Computed values

When the reaction Ru(CH2CHCHCH2)(CO)3* → Ru(CO)3* + CH2CHCHCH2* on Ru(0001) precovered with 10.1 O per nm² (1.59 nm² cell) is calculated with harmonic transition-state theory on r²SCAN+rVV10//rev-vdW-DF2 (remark: the same calculation in rev-vdW-DF2 missed its lab check on clean surfaces' barriers; a ligand is bound by another atom than usual; the barrier may be too high, as the path starts above the reactants' lowest state; only an estimate, as no saddle converged; may be too fast, as any rise to the separated fragments isn't counted), the decadic logarithm of the forward rate coefficient in s⁻¹ at 200 °C is 4.0, the decadic logarithm of the forward rate coefficient in s⁻¹ at 300 °C is 6.2 and the decadic logarithm of the forward rate coefficient in s⁻¹ at 400 °C is 7.8.
When the surface reaction BH₃_ads → BH₂_ads + H_ads on Mo(321) with 3.0 × 10¹⁴ cm⁻² of preadsorbed (CH₃)₃CN (surface cell area 1.67 nm²) is calculated with harmonic transition-state theory on r²SCAN+rVV10//rev-vdW-DF2 (remark: the same calculation in rev-vdW-DF2 missed its lab check on clean surfaces' barriers; the layer rearranges into a lower form than its reference; the layer has a lower arrangement that the search missed; counts from the reactant's rearranged layer; the search may have missed a lower arrangement of the layer), the decadic logarithm of the forward rate coefficient in s⁻¹ at 200 °C is 13.0, the decadic logarithm of the forward rate coefficient in s⁻¹ at 300 °C is 13.1, the decadic logarithm of the forward rate coefficient in s⁻¹ at 400 °C is 13.1 and the log10 of the reverse rate constant in s⁻¹ at 300 °C, per site at unit coverages is 6.1.
We ran harmonic transition-state theory on optB88-vdW//rev-vdW-DF2 on the reaction hfac* → CHC(CF3)O* + CF3CO* on Rh(100) (hfac: hexafluoroacetylacetonate) (remark: the same calculation in rev-vdW-DF2 missed its lab check on barriers) and found that its decadic logarithm of the forward rate coefficient in s⁻¹ at 200 °C is 6.7, its decadic logarithm of the forward rate coefficient in s⁻¹ at 300 °C is 7.9, its decadic logarithm of the forward rate coefficient in s⁻¹ at 400 °C is 8.7 and its log10 of the reverse rate constant in s⁻¹ at 300 °C, per site at unit coverages is 3.0.
When the reaction Ir(CH2CHCHCH2)(Cp)* → Ir(CH2CHCCH2)(Cp)* + H* on Ir(211) precovered with 7.7 CO per nm² (surface cell area 1.82 nm²) is calculated with harmonic transition-state theory on r²SCAN+rVV10//rev-vdW-DF2 (remark: the same calculation in rev-vdW-DF2 missed its lab check on clean surfaces' barriers; may be too fast, as any rise to the separated fragments isn't counted), the decadic logarithm of the forward rate coefficient in s⁻¹ at 200 °C is 5.1, the decadic logarithm of the forward rate coefficient in s⁻¹ at 300 °C is 6.5, the decadic logarithm of the forward rate coefficient in s⁻¹ at 400 °C is 7.6 and the log10 of the reactive sticking probability at 300 °C, assuming no blocking by the layer is 0.0.
When Al(CH₃)₂Cl₂(a) → Al(CH₃)Cl₂(a) + CH₃(a), RuAl(110), Al/Ru termination is calculated with harmonic transition-state theory on rev-vdW-DF2 (remark: this method missed its lab check on barriers; a bond is so stretched that an adsorbate may be little more than its pieces; further bonds break past the saddle), the decadic logarithm of the forward rate coefficient in s⁻¹ at 200 °C is 11.8, the decadic logarithm of the forward rate coefficient in s⁻¹ at 300 °C is 11.9 and the decadic logarithm of the forward rate coefficient in s⁻¹ at 400 °C is 11.9.
We ran harmonic transition-state theory on RPBE//rev-vdW-DF2 on the reaction Hf(N(CH3)2)2(NH3)(Cp)* → Hf(N(CH3)2)2(Cp)* + NH3* on Hf/N-terminated HfN(100) and found that its decadic logarithm of the forward rate coefficient in s⁻¹ at 200 °C is 13.0, its decadic logarithm of the forward rate coefficient in s⁻¹ at 300 °C is 13.1, its decadic logarithm of the forward rate coefficient in s⁻¹ at 400 °C is 13.1 and its log10 of the reverse rate constant in s⁻¹ at 300 °C, per site at unit coverages is 1.1.
When the reaction AlH(N(CH3)2)* → AlH* + N(CH3)2* on Al-terminated D023-ZrAl3(110) is calculated with harmonic transition-state theory on rev-vdW-DF2 (remark: this method missed its lab check on barriers), the decadic logarithm of the forward rate coefficient in s⁻¹ at 200 °C is 5.5, the decadic logarithm of the forward rate coefficient in s⁻¹ at 300 °C is 7.0, the decadic logarithm of the forward rate coefficient in s⁻¹ at 400 °C is 8.0 and the log10 of the reverse rate constant in s⁻¹ at 300 °C, per site at unit coverages is 6.3.